DFT results

Compound	Symmetry	Case	Method	Remark	Result
low-density amorphous structure of InGaZnO4 at 5.53 grams per cubic centimetre	-	Zn atom (bonded to 4 O; 2.66 Å from the defect) at an O vacancy (charge +2; the missing O was bonded to 1 In and 3 Zn; nearest metals Zn at 2.1 Å, In at 2.2 Å, Zn at 2.7 Å, Zn at 2.8 Å and Ga at 3.3 Å)	DFT-r2SCAN	such values missed their lab check; a learned potential made the glass	nuclear quadrupole coupling constant C_Q of ⁶⁷Zn 32.1 MHz; EFG asymmetry parameter η 0.59
unsupported 8-cation-layer (011) slab cleaved from ferroelectric o-HfO2 (Pca21)	-	polarized along c, with F⁻ adsorbates on the positive surface and fluorine substituted for oxygen on the negative, each at a coverage of 1 per 37 Å²	r2SCAN+rVV10	not checked against measurements; the k-mesh can miss a band edge	ionization energy at the positive polar face 8.22 eV; IE of the P⁻ face 6.14 eV; E_vac − E_CBM at the positive polar face 3.96 eV; electron affinity χ of the negatively poled surface 1.88 eV; calculated energy gap (counting any surface states) 4.3 eV
one N atom replacing one O atom in amorphous In-Ga-Zn oxide (In:Ga:Zn atomic ratio 2:1:2)	-	O site, original bond lengths Ga–O 1.94 Å, Zn–O 1.98 and 1.99 Å, In–O 2.22 Å, E_F at the CBM, referenced to ½N2 and ½O2	DFT-r2SCAN	a learned potential made the glass; not checked against measurements, and a related check on crystals missed; a single hole may be bound too weakly; one site in one model; includes a lasting rearrangement of the glass	defect formation energy, q = 0 4.80 eV
clean Ru(0001) surface	-	surface Ru atom (bonded to 9 Ru, and to 2 C of the adsorbate; 0.1 Å above the adsorbate-free surface's top heavy atom; one of 2 alike) beside intact adsorbed thiophene, surface coverage 0.99 nm⁻²	r2SCAN on r2SCAN+rVV10 geometries	at best metastable, as a reacted form is lower	Bader charge on Ru in the ground state 0.09 e; Ru Bader charge (core-hole state, incl. hole charge) -0.21 e
Si(100)-(2×1), with one H on each dimer atom	-	band of the symmetric C-H stretch of CH3 bonded to Al (2 modes per cell) at the reacting site after the step Si-H* + AlMe3 → Si-AlMe2* + CH4, 1.2 nm² cell	r2SCAN+rVV10	the product may have lower forms	lower end of the band's harmonic frequency range 2989 cm^-1; highest harmonic normal-mode frequency within the band 2994 cm^-1
amorphous Al2O3 with 7.2 OH/nm²	-	reaction O-H* + CoCp2 → O-Co(C5H5)* + CpH (CoCp2 = bis(cyclopentadienyl)cobalt), 1.11 nm² supercell, gas pressure 10 Pa	transition-state theory on rev-vdW-DF2//r2SCAN+rVV10	not checked against measurements; its electronic state is in doubt; one patch of a glass that a learned potential made; the slab has a lower form	E_a for desorption of the gaseous product (Arrhenius, 250 °C) 1.20 eV; log10 of the desorption rate constant of the gaseous product in s⁻¹ at 250 °C 7.4
Al1 Sb1	#216	(111) ISF, 2% biaxial tensile strain in the plane	DFT-r2SCAN	not checked against measurements	fault energy per unit area 40.6 mJ/m²
clean Ir(111) surface	-	surface Ir atom (bonded to 9 Ir, and to Cl of the adsorbate; level with the adsorbate-free surface's top heavy atom; one of 3 alike) beside reacted SiMe3Cl (split into C3H9Si (on Ir) and Cl (on Ir)), surface coverage 0.98 nm⁻²	r2SCAN on r2SCAN+rVV10 geometries	other products may be lower	Bader charge on Ir in the ground state 0.04 e; Ir Bader charge (core-hole state, incl. hole charge) -0.11 e